Calculated properties

Si(NH₂)₂F₂ (C2/m) was studied in r2SCAN+rVV10, where its energy above the ground-state hull equals 0.0 meV per atom, its energy of cohesion equals 4.28 eV atom⁻¹ and its mass density equals 2.44 g/cc.
Ga₂HfCl₆ (P3̄1m) was studied in r2SCAN+rVV10, where its energy above the ground-state hull equals 78 meV per atom, its energy of cohesion equals 3.84 eV atom⁻¹, its mass density equals 3.39 g/cc and its E_form (SOC) equals -1.543 eV atom⁻¹.